r2SCAN run on amorphous In-Zn oxide (In:Zn = 1:3), Zn atom (bonded to 4 O; 2.99 Å from the defect) at interstitial H (charge -1; as H on metal; nearest metals Zn at 1.7 Å, Zn at 1.8 Å, In at 2.7 Å, Zn at 2.7 Å and Zn at 2.9 Å) (remark: not checked against measurements; a learned potential made the glass; usually not the lowest form at this charge; without the cell's charged background, about 0.2 eV higher per unit of positive charge; with the core hole its sign may differ) finished: Zn 1s binding energy shift in the initial-state approximation, relative to the Zn mean in the pristine film = 0.12 eV, initial-state Zn 1s core-level binding energy shift relative to the same atom in the defect-free structure = -0.12 eV